Simulation summary

Compound & Case & Theory & Shortest distance from the central iron atom to a ligand carbon atom [angstrom] & Longest center-to-ligand Fe–C distance [angstrom] & Smallest angle between two Fe–C bonds at the same Fe atom [deg] & θ$_{max}$(C–Fe–C) [deg] & Smallest C-Fe-dmbd angle [degrees] & Largest C-Fe-dmbd angle [degrees] \\
\hline
gaseous Fe(dmbd)(CO)3 & name: tricarbonyl(2,3-dimethylbutadiene)iron & ωB97X-D3(BJ) & 1.782 & 2.061 & 93 & 102 & 115 & 120 \\